- BiOSe (I4/mmm): r²SCAN (remark: has imaginary modes) frequency of the most unstable phonon mode -14 cm^-1, highest lattice vibrational frequency 480 cm^-1, maximum ω_LO(Γ) 476 cm^-1
- Sm3TaO7 (C222_1): r²SCAN rms vibrational amplitude of Sm in the a direction at 298 K 0.075 Å, rms displacement of Sm along the b axis at 298 K 0.069 Å, rms vibrational amplitude of samarium in the c direction at 298 K 0.065 Å, rms vibrational amplitude of Ta in the a direction at 298 K 0.066 Å, rms displacement of Ta along the b axis at 298 K 0.055 Å, rms vibrational amplitude of tantalum in the c direction at 298 K 0.056 Å
- LaY3S6 (P2_1/m): r2SCAN+SOC intrinsic charge-carrier density (n_i, 900 K) 1.3e+16 per cm³
- chalcopyrite-ordered Ga2SbAs, conduction electrons: HSE06+SOC maximum PF/τ at 300 K 12 ×10¹⁰ W/(m K² s), maximum PF/τ at 600 K 41 ×10¹⁰ W/(m K² s), maximum PF/τ at 900 K 88 ×10¹⁰ W/(m K² s)